Simulation summary

B3LYP-D4/C-PCM run on transition state 1 in the aqueous-phase Si–O scission of the SiO2 model cluster Si(OH)F2-OSiH3 by H3PO4, no further explicit waters, etchant at 1 mol/L, associative path; at this point: Si-O forms finished: Si–O_LG distance (LG: leaving group) = 1.612 Å, magnitude of the imaginary frequency ν‡ = 135 cm-1, incipient Si–O bond length = 2.214 Å, ∠(incoming group···central atom–leaving group) = 83 degrees